Computed values

1. Hf₃Zr₃P₂As₂ (space group Cm): MS0 (remark: doubtful: it includes the strain energy of another functional's geometry) formation energy per atom -0.9 eV atom⁻¹
2. MgRh4Zn3 (space group R-3m), (11-20) surface, 6.4 Å film: r²SCAN WF 4.7 eV